Simulation summary

According to transition-state theory on rev-vdW-DF2//r2SCAN+rVV10, Mo(C6H6)2 adsorbed on a full inhibitor layer of bis(dimethylamino)dimethylsilane (bound by SiMe2(NMe2)2 + H* → SiC4H12N* + C2H7N; 2.1 per nm²), less one molecule per cell, on amorphous SiO2 with 4.1 OH per nm² (1.45 nm² cell, gas at 10 Pa) (remark: not checked against measurements; a structure isn't fully relaxed; one patch of a glass that a learned potential made; the reference layer relaxed to a lower form; the slab has a lower form; with estimated vibrations) has a log10 of the equilibrium site occupancy (fraction of sites) by the intact molecule at 250 °C, neglecting reactions of -7.1.